Calculated properties

Compound, Symmetry, Theory, Thallium electric field gradient (Vzz) [×10²¹ V/m²], Tl quadrupolar asymmetry parameter ηQ, Ruthenium electric field gradient (Vzz) [×10²¹ V/m²], Ru quadrupolar asymmetry parameter ηQ, Size of the Ru NMR quadrupolar coupling CQ [MHz], Highest pure quadrupole resonance frequency of ruthenium [MHz]
rhombohedral TlRu(PO4)2, "R-3, no. 148", r2SCAN, 8.65, 0.01, -1.48, 0.44, 16.5, 4.78